{"compound": "NiZnP2O7", "space_group": "P-1, no. 2", "method": "r2SCAN+U", "absolute value of the nuclear quadrupole coupling constant of nickel [MHz]": 23.6, "frequency of the uppermost Ni NQR line [MHz]": 11.8}
{"compound": "hexagonal Mn3Ge", "method": "r2SCAN", "mean atomic volume [Å3/atom]": 13.7}
{"compound": "CaHgSn", "space_group": "P63mc", "method": "r2SCAN", "stiffness coefficient c11 [GPa]": 96.6, "stiffness coefficient c12 [GPa]": 47.9, "stiffness coefficient c13 [GPa]": 23.6, "stiffness coefficient c33 [GPa]": 74.8, "stiffness coefficient c44 [GPa]": 36.8}
{"compound": "AlSrSi", "space_group": "P6_3/mmc, no. 194", "method": "r2SCAN", "position of the reflectivity dip [nm]": 680, "minimum reflectance of the dip [%]": 26}